Simulation summary

compound & case & functional & on-site force constant of Pt along the softest direction [eV/Å²] & Pt self-force constant in the principal direction of intermediate stiffness [eV/Å²] & largest eigenvalue of the on-site force-constant matrix of Pt [eV/Å²] \\
\hline
GaN & Pt-for-Ga substitution (Pt(Ga)), -1 charge state with 2 unpaired e⁻ & r2SCAN & 7.3 & 7.3 & 13.8 \\